According to transition-state theory on HSE06-D3(BJ)//r2SCAN+rVV10, the reaction O-Mn(iPr-amd)* + NH3 → O-Mn(NH2)* + HiPr-amd (co-reactant's ligand exchange; following O-H* + Mn(iPr-amd)2 → O-Mn(iPr-amd)* + HiPr-amd; the grafted Mn is bonded to one O and one OH of the surface; iPr-amd = N,N'-diisopropylacetamidinato) on α-cristobalite SiO2(101) with 4.9 single silanols per nm² (1.63 nm² cell) (remark: r2SCAN+rVV10 missed its lab check on barriers; a barrierless path may exist) has a log₁₀ of the rate of crossing the barrier from the gas, per free site, in s⁻¹, at p = 1 Torr and T = 200 °C of 1.3, a log₁₀ of the rate of crossing the barrier from the gas, per free site, in s⁻¹, at p = 1 Torr and T = 300 °C of 1.4, a log₁₀ of the rate of crossing the barrier from the gas, per free site, in s⁻¹, at p = 1 Torr and T = 400 °C of 1.5, a lg(k/s⁻¹), adsorbed state → TS, at 100 °C of 1.2, a lg(k/s⁻¹), adsorbed state → TS, at 200 °C of 3.5 and a lg(k/s⁻¹), adsorbed state → TS, at 300 °C of 5.0.

At the transition-state theory on HSE06-D3(BJ)//r2SCAN+rVV10 level, the etch step (*Ge)2(*GeH)Ge(OH) + H2O(g) → (*Ge)(*GeH)Ge(OH)2 + *GeH (H2O breaking the Ge-Ge back bond) on (2×1) Ge(100) with one hydrogen atom chemisorbed on each atom of the surface dimers (1.28 nm² slab model) (remark: r2SCAN+rVV10 missed its lab check on barriers) shows a base-10 logarithm of the reaction rate in s⁻¹ per unoccupied site, starting from the gaseous reactant at 1 Torr and 25 °C of -20.0, a base-10 logarithm of the reaction rate in s⁻¹ per unoccupied site, starting from the gaseous reactant at 1 Torr and 250 °C of -10.8, a base-10 logarithm of the reaction rate in s⁻¹ per unoccupied site, starting from the gaseous reactant at 1 Torr and 600 °C of -5.7, a log₁₀[k(25 °C)/s⁻¹] for reaction from the adsorbed complex of -17.1, a log₁₀[k(250 °C)/s⁻¹] for reaction from the adsorbed complex of -5.1 and a log₁₀[k(600 °C)/s⁻¹] for reaction from the adsorbed complex of 1.3.